Dissolved Re in HfB2 (space group P6/mmm) (rich limits set by the pure elements or spontaneous vacancies, ignoring other compounds) was studied in DFT (r2SCAN) (remark: not checked against measurements; may not be converged with the cell's size; this route is in doubt), where its equilibrium activation energy of diffusion as an interstitial, from its most stable site (Hf-rich) equals 10.80 eV and its equilibrium activation energy of diffusion as an interstitial, from its most stable site (B-rich) equals 14.01 eV.
The band of the Ta-O stretch of O bonded to Hf and Ta (one mode per cell) at the reacting site after the step O-H* + TaCl5 → O-TaCl4* + HCl on hydroxylated (1̄11) surface of monoclinic HfO₂ with 2.3 terminal OH/nm² and 2.3 bridging OH/nm² (1.3 nm² cell) was studied in r2SCAN+rVV10 (remark: not checked against measurements; the product may have lower forms), where its infrared intensity (per cell, field normal to the surface) equals 75 km/mol.
Within RPBE at r2SCAN's lattice, a Na substitutional on Al in alpha-aluminum(III) oxide (charge -2, C3 symmetry, atom: the defect's Na, with 6 O as neighbours) is found to have a single-atom (Einstein) wavenumber (stiffest axis, with all other atoms held) of 431 cm-1.
Fe on Ga's site next to S on N's site in wurtzite GaN (space group P63mc) (charge +1, spin 5/2, about C3v symmetry, nucleus: Ga with 4 N at 1.94 to 1.96 Å, 3.23 Å from the atom with the most spin, mean of 6 alike) was studied in hybrid DFT (HSE06), where its quadrupole coupling eQVzz/h of ⁶⁹Ga equals -5.43 MHz, its field-gradient asymmetry η equals 0.49, its net spin on the atom (in its Voronoi cell) equals 0.010 electrons, its net s spin on the atom (in its PAW sphere) equals 0.002 electrons, its net p spin on the atom (in its PAW sphere) equals 0.005 electrons and its net d spin on the atom (in its PAW sphere) equals 0.004 electrons.
An O atom (bonded to 2 Ga and 1 Zn at 1.82 to 1.97 Å) in a-In–Ga–Zn–O with cation ratio In:Ga:Zn = 1:3:2 (defect-free, quenched sample 6) was studied in r2SCAN with semicore states (remark: such values missed their lab check; a learned potential made the glass), where its quadrupole coupling C_Q of ¹⁷O equals 5.70 MHz.
A loss peak (mostly the bend of OH bonded to Hf and Si) in the infrared difference spectrum (after less before, reacting groups only, field normal to the surface, 20 cm-1 line width) of the step O-HfCl3* + tBuOH → O-HfCl2(OtBu)* + HCl (earlier: HfCl4 binds at O-H and loses Cl as HCl) on α-cristobalite SiO₂(101) surface with 4.9 single silanol groups per nm² (1.6 nm² cell) was studied in r2SCAN+rVV10 (remark: not checked against measurements; the product may have lower forms), where its infrared intensity lost (per cell, as that of one line of the same height) equals 110 km/mol.
orthorhombic antipolar Hf₀.₂₅Zr₀.₇₅O₂ (space group No. 61, Pbca) containing aluminum on 12.5% of its cation sites and charge-balancing oxygen vacancies on 3.12% of its O sites (stress-free, one quasi-random Zr21Hf7Al4O62 cell) was studied in r2SCAN+rVV10 (remark: not checked against measurements), where its shortest edge of the pseudocubic cell equals 5.004 Å, its middle edge of the pseudocubic cell equals 5.048 Å and its longest edge of the pseudocubic cell equals 5.171 Å.
Within hybrid DFT (HSE06), a substitutional W atom in carbon (space group Fd3̄m, #227) (net spin 2 μB at charge 0 and 1 μB at charge -1) is found to have a mass-weighted displacement ΔQ between the charge states (0/-1) of 0.19 amu^½ Å and a largest displacement of an atom between the charge states (0/-1) of 0.01 Å.
A Si atom (bonded to 1 H at 1.71 Å and 4 Si at 2.33 to 2.53 Å; bonded to the added H; 6.3 Å into the Si from the interface) at interstitial H (charge -1; 7.3 Å into the Si from the interface) in a stack of pseudomorphic Si0.5Ge0.5 on Si(001) was studied in HSE06 ΔSCF (remark: atoms' shifts narrowly missed their lab check; one small model of the interface; the frozen core made Si's shifts 12% too large in test molecules; includes this model's interface dipole), where its core-level Si 2p binding-energy shift (relative to the mean line inside the Si0.5Ge0.5 without the defect) equals -0.43 eV.
CH₂NH₂(ads) → CHNH₂(ads) + H(ads) on the Pt(111) surface was studied in rev-vdW-DF2, where its C-H distance in the transition state (breaking bond) equals 1.49 Å, its magnitude of the transition state's imaginary frequency (rigid slab) equals 791 cm-1, its net Bader charge on the adsorbate in the transition state equals 0.14 e and its zero-point correction to the forward barrier equals -0.15 eV.
Within HSE06 on r2SCAN geometries, an O atom (bonded to 1 In and 2 Ga; 3.58 Å from the defect) at an O vacancy holding one H (charge -1; as H on metal; the missing O was bonded to 1 In and 2 Ga; nearest metals In at 1.8 Å, Ga at 1.8 Å, Ga at 2.4 Å, Zn at 2.8 Å and In at 2.9 Å) in amorphous In-Ga-Zn oxide (In:Ga:Zn = 2:3:1) (remark: such values missed their lab check; a learned potential made the glass; metals trap two of the electrons, and in HSE06 such forms are almost never as stable as charge +1) is found to have a quadrupole coupling C_Q of ¹⁷O of 4.74 MHz.
an O vacancy with added N near the SiO₂/GaN(11̄00) interface (0.7 Å into the amorphous SiO2 from interface 1) was studied in HISS (remark: one site in one model; the defect moves or rebonds away from this site; includes a wider rearrangement of the stack; the same calculation in HSE06 missed its lab check), where its transition level above valence band of GaN (+2/+1) equals 0.49 eV and its transition level above valence band of GaN (+1/0) equals 0.33 eV.
Within DFT (LDA), ZrSSe (Se-Zr-S from the top) on SnSe₂ in the AbC AbC stacking (sites lettered from the bottom, anions in capitals, strained to a common lattice) (remark: not checked against measurements) is found to have a valence band maximum relative to the vacuum above of -6.009 eV and a conduction band minimum relative to the vacuum above of -5.578 eV.
The etch step (*Si)2SiCl2 + Cl2(g) → (*Si)SiCl3 + *SiCl (Cl2 breaking the Si-Si back bond; once the site has reacted with 1 Cl2) on chlorine-passivated Si₀.₅Ge₀.₅(100)-2×1 surface with a single Cl bonded to every dimer atom (at the Si that starts bonded to Cl at 2.04, Cl at 2.06, Si at 2.33 and Si at 2.33 Å, whose 2.33 Å bond breaks, 1.22 nm² cell) was studied in transition-state theory on HSE06-D3(BJ)//r2SCAN+rVV10 with a ωB97M-V cluster correction (remark: r2SCAN+rVV10 missed its lab check on barriers; a higher saddle may lie on the way; a lower path may exist; includes the strain of a crowded layer; one random arrangement of the alloy), where its log10 of the rate of crossing the barrier in s⁻¹ (from the gas at 1 Torr, per free site, 25 °C) equals -20.6, its log10 of the rate of crossing the barrier in s⁻¹ (from the gas at 1 Torr, per free site, 250 °C) equals -10.8, its log10 of the rate of crossing the barrier in s⁻¹ (from the gas at 1 Torr, per free site, 600 °C) equals -5.4, its log10 of the rate constant of crossing the barrier in s⁻¹ (from the adsorbed state, 25 °C) equals -13.8 and its log10 of the rate constant of crossing the barrier in s⁻¹ (from the adsorbed state, 250 °C) equals -3.0.
Within rev-vdW-DF2, an ordered monolayer of the amine C6H7N (R-NH2 → RNH2*, R = phenyl) on bare AlN(10-10) (3.24 molecules per nm², 1 per cell) (remark: protons moved, so the layer isn't quite the equation's product) is found to have a mean number of bonds to the surface of 1 per molecule and a bond length from the molecule's N to the surface's Al of 1.88 Å.
An Ag substitutional on Ge in rutile germanium(IV) oxide (space group P4₂/mnm, #136) (net spin 0 μB at charge +1 and 1 μB at charge 0, in a metastable form at charge +1) was studied in DFT (r2SCAN) (remark: this method missed its lab check), where its transition level above valence band (+1/0) equals 0.23 eV and its transition level below conduction band (+1/0) equals 2.28 eV.
Within DFT (r2SCAN), an O atom (bonded to 4 In; 3.87 Å from the defect) at an O vacancy holding one H (charge -1; as H on metal; the missing O was bonded to 4 In; nearest metals In at 2.0 Å, In at 2.5 Å, In at 2.5 Å, Ga at 2.7 Å and In at 3.2 Å) in a-In–Ga–Zn–O with cation ratio In:Ga:Zn = 10:1:1 (remark: such values missed their lab check; a learned potential made the glass; it may ionize in a larger cell; metals trap two of the electrons, and in HSE06 such forms are almost never as stable as charge +1; includes a lasting rearrangement of the glass) is found to have a quadrupole coupling C_Q of ¹⁷O of -3.84 MHz and a field-gradient asymmetry η of 0.67.
The Se–Se complex (Se_Si–Se_Si) in elemental silicon (charge +1, spin 1/2, about D3d symmetry, nucleus: Si with 4 Si at 2.35 to 2.37 Å, 3.74 Å from the atom with the most spin, mean of 12 alike) was studied in hybrid DFT (HSE06) (remark: probably depends on the cell's size; sensitive to the k-mesh; the isotropic part lacks core polarization), where its principal ²⁹Si hyperfine value (smallest in size) equals -11.0 MHz, its principal ²⁹Si hyperfine value (middle in size) equals -11.7 MHz and its principal ²⁹Si hyperfine value (largest in size) equals -12.8 MHz.
the gas-phase dissociative electron attachment e⁻ + Mo(vtms)(CO)5 → Mo(CO)5⁻ + SiMe3(vinyl) (vtms: vinyltrimethylsilane) was studied in B2GP-PLYP-D3(BJ)//ωB97X-D3(BJ) (remark: not checked against measurements), where its thermochemical threshold energy at 0 K equals -0.57 eV.
Vacancy-mediated Mo diffusion in hafnium(IV) carbide (space group Fm3̄m, #225) (on Hf's site, paired with a vacancy of Hf) was studied in PBEsol on r2SCAN geometries (remark: not checked against measurements), where its solute-vacancy binding energy (positive if they attract) equals 0.74 eV.
A Ga atom (bonded to 4 O; 2.39 Å from the defect) at interstitial H (charge +1; as a hydroxyl; nearest metals Ga at 2.4 Å, Zn at 2.5 Å, Ga at 2.8 Å, Zn at 2.9 Å and Ga at 3.1 Å) in amorphous In-Ga-Zn oxide (In:Ga:Zn = 3:2:1) was studied in DFT (r2SCAN) (remark: not checked against measurements; a learned potential made the glass; without the cell's charged background, about 0.2 eV higher per unit of positive charge; with the core hole its sign may differ), where its initial-state Ga 1s binding-energy shift (relative to its element's mean in the defect-free film) equals -0.02 eV and its initial-state Ga 1s binding-energy shift (relative to the same atom without the defect) equals 0.22 eV.
Within r2SCAN+rVV10, Ge adatom on a freestanding 2H-MoSe₂ monolayer (remark: such values missed their lab check) is found to have a transition level above valence band (+2/+1) of 0.03 eV, a transition level below conduction band (+2/+1) of 1.54 eV, a transition level relative to the vacuum level (+2/+1) of -5.55 eV, a transition level above valence band (+1/0) of 0.64 eV, a transition level below conduction band (+1/0) of 0.93 eV and a transition level relative to the vacuum level (+1/0) of -4.94 eV.
the reaction Ti(CH3)2Cp2* + H* → Ti(CH3)2(Cp)* + CpH* on Si-terminated C49-TiSi2(021) (axes a < c < b) was studied in optB88-vdW//rev-vdW-DF2 (remark: the same calculation in rev-vdW-DF2 missed its lab check; the saddle is only one stage's, and another may be higher; the barrier may be far too high, as the path may not begin at the reactant's lowest pose; DFT didn't follow the whole path), where its activation barrier from the separately adsorbed reactants equals 1.97 eV.
A Ni substitutional on Mg in magnesium monoxide (in its lowest form at each charge) was studied in hybrid DFT (HSE06) (remark: the supercell may bias an open shell's anisotropy; not checked against measurements), where its transition level above the valence band top at a hydrostatic volume change of -1.5% (0/-1) equals 5.563 eV, its transition level above the valence band top at a hydrostatic volume change of +1.5% (0/-1) equals 5.417 eV, its transition level above the valence band top at -2% biaxial strain in the (001) plane in the most favourable orientation (0/-1) equals 5.420 eV, its transition level above the valence band top at +2% biaxial strain in the (001) plane in the most favourable orientation (0/-1) equals 5.234 eV, its transition level above the valence band top at -1% strain under uniaxial stress along [110] in the most favourable orientation (0/-1) equals 5.457 eV and its transition level above the valence band top at +1% strain under uniaxial stress along [110] in the most favourable orientation (0/-1) equals 5.389 eV.